First-principles data

When Mg2VCl6 [C2/m] is calculated with r2SCAN+U+rVV10, the E_exfol is 11.9 meV/Å^2, the exfoliation energy E_exf is 45 meV/atom, the depth of the monolayer valence band maximum below the vacuum level is 6.21 eV, the electron affinity of an isolated layer is 2.69 eV and the single-layer thickness (outermost atoms, center to center) is 2.76 angstrom.
We ran r2SCAN+rVV10 on Bi2OSe2 [P4/nmm] and found that its E_exfol is 33.8 meV/Å^2, its exfoliation energy E_exf is 55 meV/atom and its depth of the monolayer valence band maximum below the vacuum level is 5.24 eV.
When ordered HfSe1.5S0.5 [Pmn21, no. 31] is calculated with r2SCAN+rVV10, the E_exfol is 17.2 meV/Å^2, the exfoliation energy E_exf is 69 meV/atom and the vacuum level shift ΔE_vac across the layer is 0.03 eV.
When RhGeS3 [P21/m, no. 11] is calculated with r2SCAN+rVV10, the E_exfol is 21.3 meV/Å^2, the exfoliation energy E_exf is 45 meV/atom, the exfoliation energy from a more stable stacking is 23.9 meV/Å^2, the N(E_F) of the monolayer is 0.32 per eV per atom and the single-layer work function Φ is 5.71 eV.